Calculated properties

LC-ωPBE-D3(BJ)/SMD//B3LYP-D4 predicts that SiF3–OSi(OH)3 + H2O (aqueous Si–O cleavage, SiO2 cluster model) (no extra explicit waters, [etchant] = 1 mol/L, by an associative mechanism) (remark: this method missed its lab check) has a free energy of the pre-reaction complex with respect to the isolated reactants at 25 °C of 7.2 kJ mol⁻¹, a relative Gibbs energy of TS1 (Si-O formation, 25 °C, separated reactants taken as zero) of 26.1 kJ mol⁻¹, a free-energy difference at 25 °C (first intermediate, an adduct, minus separated reactants) of 20.0 kJ mol⁻¹, a ΔG(separated reactants → TS2) at 25 °C (H transfer) of 112.6 kJ mol⁻¹, a ΔG of the second intermediate vs. separated reactants (adduct, 25 °C) of 40.6 kJ mol⁻¹ and a Gibbs free energy of TS3 (Si-O bond cleavage) relative to the separated reactants at 25 °C of 43.6 kJ mol⁻¹.
transition-state theory with Eckart tunneling on r2SCAN-D4//ωB97X-D3(BJ) gives the bimolecular gas-phase abstraction step CF3 + SiH2I2 → CHF3 + SiHI2 a log10 of the high-pressure-limit rate constant (cm³ molecule⁻¹ s⁻¹) at 100 °C of -13.4, a log10 of the high-pressure-limit rate constant (cm³ molecule⁻¹ s⁻¹) at 200 °C of -13.4, a log10 of the high-pressure-limit rate constant (cm³ molecule⁻¹ s⁻¹) at 300 °C of -13.4 and a log10 of the high-pressure-limit rate constant (cm³ molecule⁻¹ s⁻¹) at 400 °C of -13.3.
binary-encounter-Bethe (BEB) theory on G0W0 levels//ωB97X-D3(BJ) predicts that gaseous SiEt(OMe)2 (name: ethyldimethoxosilicon) (remark: not checked against measurements) has a total electron-impact ionization cross section at 8 eV of 0.0571 Å², a total electron-impact ionization cross section at 10 eV of 0.329 Å², a total electron-impact ionization cross section at 12 eV of 0.791 Å², a total electron-impact ionization cross section at 15 eV of 2.49 Å², a total electron-impact ionization cross section at 20 eV of 6.54 Å² and a total electron-impact ionization cross section at 30 eV of 12.6 Å².
RPBE predicts that ideal, defect-free fcc Cu (uniaxial extension normal to (410), 0 K, transverse dimensions held constant, no shearing, minimal periodic cell forbids slip, + = tension) has a normal component of stress at 33.75% extension of 19.0 GPa, a normal component of stress at 34.5% extension of 19.0 GPa, a normal component of stress at 36% extension of 18.9 GPa, a normal component of stress at 39% extension of 18.6 GPa and a normal component of stress at 42% extension of 18.2 GPa.
r2SCAN-D4/SMD//B3LYP-D4 with 12 explicit outer waters gives the aqueous equilibrium [TeO(C2H3O2)(OH)4]⁻ + C2H4O2 ⇌ [TeO(C2H3O2)2(OH)3]⁻ + H2O (ligand, in any protonation state: acetate) (remark: not checked against measurements, and ωB97M-V/SMD's mean absolute error on binding constants is 2.5 log units) a logarithmic equilibrium constant log K at 25 °C of -5.1.
r2SCAN on HSE06 geometries predicts that an O-for-As substitution adjacent to a Si-for-As substitution (O_As–Si_As) in GaAs (charge -1, spin 1/2, about C1 symmetry, nucleus: As with 4 Ga at 2.44 to 2.47 Å, 2.47 Å from the atom with the most spin) (remark: this charge is never the stable one; the isotropic part lacks core polarization; in a test radical the isotropic part was over 25% off the all-electron value) has an isotropic hyperfine coupling to arsenic-75 of 108 MHz and a ⁷⁵As anisotropic hyperfine constant b (A∥ = a + 2b) of 14.9 MHz.
DFT-r2SCAN predicts that an O atom (neighbours Zn at 1.81 Å (which has 3 O), Zn at 1.91 Å (4 O), Zn at 1.95 Å (4 O); 3.3 Å from the defect) at an O vacancy with one H 2.0 Å away (charge 0; as H on metal; the missing O was bonded to 4 Zn; the metals nearest to the vacant site are Zn at 1.9 Å, Zn at 1.9 Å, Zn at 2.3 Å, Zn at 2.4 Å and Zn at 3.4 Å) in amorphous In-Zn oxide (In:Zn = 1:5) (remark: a learned potential made the glass; it may ionize in a larger cell; this form is never the stable one in HSE06) has an integrated s spin density within the atom's PAW sphere of 0.002 electrons and a p-electron spin moment of the atom within its PAW sphere of 0.027 electrons.
HSE06 on r2SCAN geometries predicts that the recoil ejection of Zr from the surface of reconstructed (001) facet of bare monoclinic ZrO2 (Zr sitting 0.92 Å below the top atom, 5-fold coordinated to substrate O, kicked straight out along the normal, lateral cell area 1.07 nm², 0 K) (remark: not checked against measurements; the free atom's calculated spin isn't the real one's) has an E_removal (neutral Zr to infinite separation, unrelaxed) of 22.53 eV.
PBE0-D3(BJ) on r2SCAN+rVV10 geometries predicts that the reaction Ge-Se + NH3 → Ge-NH2 + H-Se of one molecule with one Ge-Se bond in glassy GeSe (at a typical bond of length 2.4 Å, where the Ge under attack has 2 Se and 2 Ge neighbors and the departing Se has 2 Ge, at 94° to the bond) (remark: a learned potential made the glass; a higher saddle may lie on the way) has a calculated E_LUMO − E_HOMO at Γ for the TS cell of 1.73 eV.
rev-vdW-DF2 gives the band of the bend of OH bonded to Hf and Si (one mode per cell) at the reacting site before the step O-HfCl3* + tBuOH → O-HfCl2(OtBu)* + HCl (earlier: HfCl4 binds at O-H and loses Cl as HCl) on α-cristobalite SiO2(101) with a single-silanol density of 4.9 nm⁻² (A_cell = 1.6 nm²) (remark: not checked against measurements) an out-of-plane IR intensity per cell of 88 km/mol.
HSE06-D3(BJ)//r2SCAN+rVV10 gives the reaction Zn(acnac)* + F* + Hacnac(g) → Zn(acnac)2* + HF(g) (acnac = 4-iminopent-2-en-2-olate) at a top Zn atom (originally bonded to 5 F) on ZnF2(110) (1.65 nm² cell) (remark: not checked against measurements; a state may be metastable) a reaction energy of the ligand's uptake of 0.67 eV.
DD-r2SCAN gives Ca on Ga's site next to Cl on O's site in beta-Ga2O3 in C2/m (in its lowest form at each charge) (remark: the supercell may bias an open shell's anisotropy; not checked against measurements) a minimum eigenvalue of the elastic dipole tensor P(q = +2), electron chemical potential at the VBM (positive for a defect that expands the host) of 20.5 eV, a middle of the three eigenvalues of the elastic dipole P, charge state q = +2, Fermi level pinned at the VBM, P > 0 for expansion of 25.5 eV and a maximum eigenvalue of the elastic dipole tensor Pij for q = +2 and EF = E_VBM (positive = expansive) of 27.5 eV.